formula; space group; system; theory; volume [Å³/atom]
SnPbTe2; R3m; uniaxial strain ε = -1.2% along [1-100]; DFT (LDA); 32.3